According to PET-OMAD-S (machine-learned potential), CuPt-ordered InP0.5As0.5 in R3m (under uniaxial strain of -0.5% in the [0001] direction) has a softest optical mode frequency at q = 0 (negative if unstable) of 46.60 cm^-1. At the SevenNet-0 (machine-learned potential) level, NiCuSn2 in Pnnm shows an incompressibility of 89 GPa. At the SevenNet-l3i5 (machine-learned potential) level, Ir2Ni6GeSi3 in Pm shows a modulus of rigidity (Hill average) of 41.38 GPa, a VRH-averaged elastic modulus E of 115.3 GPa, a νH of 0.393, a longitudinal wave velocity of the polycrystalline aggregate of 4.825 km s⁻¹, a vt (polycrystal) of 2.023 km s⁻¹ and a ΘD (elastic) of 295.7 K. At the WC level, ordered Ge0.25Si0.75O2 in C2 shows a reciprocal of the direction-averaged inverse hole effective mass of 2.315 m_0.